DFT results

Calculations on ScYO4 (Cm) with r²SCAN yield a lattice constant a of 6.687 Å, a lattice constant b of 3.558 Å, a lattice constant c of 5.945 Å and a β of the conventional cell of 96.06 °.
With GGA-PBEsol, we obtain for the Cd4AsSe2I(1 0 0) surface (I-42m) (12.4 Å thick film) an ionization energy of 5.09 eV.
With HSEsol, we obtain for a (110)-cut slab of Al2NiPt (thickness ~8 Å, Ga replacing the outermost Al atoms) a work function of 4.90 eV.
Calculations on ordered Cs2TlRhBr0.5Cl5.5 (Pm) (close dopant pair) with HSE06 yield a computed widest gap near the Fermi level of 2.844 eV, a computed gap between filled and empty levels of 2.844 eV and an interaction energy of the pair (negative for attraction) of -0.005 eV.
Calculations on the (010) surface of Rb4NiO4 (C2/m) (6.3 Å film) with MACE-MPA-0 (machine-learned potential) yield a surface energy of 0.35 J/m².
With HSE06, we obtain for a neutral Ga-on-Na antisite (site 1 of 2) in GaNa3I4 (I4/mmm) (32-atom host supercell) a computed widest gap near the Fermi level of 2.574 eV and a computed gap between filled and empty levels of 2.574 eV.
Calculations on the ordered Ta0.1Nb0.9(1 0 1) surface (P4/mmm) (12.8 Å thick film) with rMS-RPBEl yield a work function of 3.43 eV.
Calculations on a two-dimensional crystal of In2Ca2S5 (P-3m1) (layer number N = 1) with rSCAN yield a computed band gap of 1.32 eV.
With PET-OMAD-S (machine-learned potential), we obtain for Al3CuTi4 (R3m) (remark: without LO-TO splitting) a highest zone-center phonon of 320 cm⁻¹.
Calculations on the AgPd5Sc4(1 1 0) surface (P4/mmm) (9.3 Å thick film) with MS0 yield a work function of 3.83 eV.
Calculations on the Pd4InSb3(0 1 0) surface (Imm2) (5.6 Å thick film) with MS-B86bl yield a work function of 4.58 eV.
With PET-OMat-S (machine-learned potential), we obtain for a Zn-on-Cu substitution in NbCuK2S4 (Fddd) (1 of 4 replaced) a substitution energy of 0.17 eV.